Calculated properties

crystal	space group	system	lab value	method	calculated band gap [eV]
iseite (Mn2Mo3O8)	-	cell and ions relaxed in r2SCAN+U	-	PBEsol-1/2	1.54
linnaeite (tricobalt tetrasulfide)	-	-	-	r²SCAN0	2.70
diindium tritelluride (In2Te3)	No. 44	using the r2SCAN-rVV10 relaxed structure	In2Te3 (sphalerite, high-temperature, F-43m): band gap 1.0 eV (298 K, approximate)	G₀W₀@r²SCAN	1.13
scheelite calcium tungsten oxide	-	structure from r2SCAN relaxation	-	B3LYP	6.00
CsCl-type thallium(I) bromide	-	-	band gap 2.7 eV	rVV10	1.73
orthorhombic silicon diselenide	No. 72	-	SiSe2 (phase not stated): band gap 2.4 eV	r²SCANh	2.97
gold monoiodide (AuI)	No. 138	-	-	PBE+D3	1.29
cubic KTO	-	-	band gap 3.62 eV (perovskite, cubic, 286 K, second of two analyses, Faraday effect)	r²SCANh	3.43